Sc3RuAg2 (P4/mmm), -1% uniaxial strain along [001] by HSE06 -> lowest optical phonon at the zone centre (negative if imaginary) 78.14 cm⁻¹
Cd4SSe3 (R3m), +1% biaxial strain in the (0001) plane by r2SCAN -> lowest optical phonon at the zone centre (negative if imaginary) 28.45 cm⁻¹
Ti4Si3Pt (Cmmm) by PET-MAD-S 1.6 (machine-learned potential) -> lowest optical phonon at the zone centre (negative if imaginary) 121.1 cm⁻¹
InBiTa2O8 (P-1), -0.8% biaxial strain in the (001) plane by MACE-MPA-0 (machine-learned potential) -> lowest optical phonon at the zone centre (negative if imaginary) 50.93 cm⁻¹
TiNbAlC (P63mc) by PET-OMAD-S (machine-learned potential) -> lowest optical phonon at the zone centre (negative if imaginary) 84.38 cm⁻¹
tellurobismuthite (Bi2Te3), -3.6% uniaxial strain along [1-100], other dimensions held by rVV10 -> lowest optical phonon at the zone centre (negative if imaginary) 38.30 cm⁻¹
211 MAX phase V2AlC by PBEsol -> lowest optical phonon at the zone centre (negative if imaginary) 110.4 cm⁻¹
Ti4Fe (I4/m), +0.8% biaxial strain in the (001) plane by EAM (force field) -> lowest optical phonon at the zone centre (negative if imaginary) 139.3 cm⁻¹
Li2GeSe3 (Imm2), +1% biaxial strain in the (001) plane by PBEsol -> lowest optical phonon at the zone centre (negative if imaginary) 41.42 cm⁻¹
YCd2SbO6 (R3) by PBEsol -> lowest optical phonon at the zone centre (negative if imaginary) 86.57 cm⁻¹, mean electronic relative permittivity 4.667, long-wavelength refractive index (mean over directions) 2.160
HgInBiSe (R3m) by PET-OMAD-S (machine-learned potential) -> lowest optical phonon at the zone centre (negative if imaginary) 17.63 cm⁻¹
Cu2InGaTe4 (I-42m), +1.5% biaxial strain in the (001) plane by N12 -> lowest optical phonon at the zone centre (negative if imaginary) 51.94 cm⁻¹
hexagonal LiO, +3% shear strain between [0001] and [11-20] by PBEsol -> lowest optical phonon at the zone centre (negative if imaginary) 128.5 cm⁻¹, mean electronic relative permittivity 3.159, long-wavelength refractive index (mean over directions) 1.777
Sr2MnO3 (Immm), on the lattice of Sr2CuO3 by r2SCAN -> lowest optical phonon at the zone centre (negative if imaginary) 127.5 cm⁻¹
Sn2Ge4SiC (Fmm2) by PBEsol -> lowest optical phonon at the zone centre (negative if imaginary) 69.24 cm⁻¹
Ir2AgAuSn8 (I4/mmm), +2.25% shear strain between [001] and [100] by MACE-MPA-0 (machine-learned potential) -> lowest optical phonon at the zone centre (negative if imaginary) 54.15 cm⁻¹
Sr2Zn2In2Al3Ga (C2), on the lattice of Sr2Zn2In2Cd3Ga by PET-OMat-S (machine-learned potential) -> lowest optical phonon at the zone centre (negative if imaginary) 50.26 cm⁻¹
orthorhombic perovskite BiInO3 (Pna21), +2.4% biaxial strain in the (001) plane, other dimensions held by r2SCAN -> lowest optical phonon at the zone centre (negative if imaginary) -60.19 cm⁻¹, mean electronic relative permittivity 5.423, long-wavelength refractive index (mean over directions) 2.329
Si2CGe (Fmm2) by PBEsol -> lowest optical phonon at the zone centre (negative if imaginary) 151.0 cm⁻¹
HfZrVN2 (R3m) by PBEsol -> lowest optical phonon at the zone centre (negative if imaginary) 108.4 cm⁻¹, resistivity from phonons at 300 K (in the basal plane) 44.49 μΩ cm, resistivity from phonons at 300 K (along c) 18.42 μΩ cm, electron-phonon coupling constant λ 0.477, electrons' mean free path at 300 K 4.568 nm
BiGaO3 (Pcca), +0.75% biaxial strain in the (010) plane by PBEsol -> lowest optical phonon at the zone centre (negative if imaginary) 17.50 cm⁻¹, mean electronic relative permittivity 5.301, long-wavelength refractive index (mean over directions) 2.302
Pb3SrNb2O9 (P-3m1) by HSE06 -> lowest optical phonon at the zone centre (negative if imaginary) -132.0 cm⁻¹
Heusler ScCo2Sn, -1.5% biaxial strain in the (001) plane by HSE06 (remark: doubtful) -> lowest optical phonon at the zone centre (negative if imaginary) 150.1 cm⁻¹
CSe (Pnma) by rVV10 -> lowest optical phonon at the zone centre (negative if imaginary) -60.96 cm⁻¹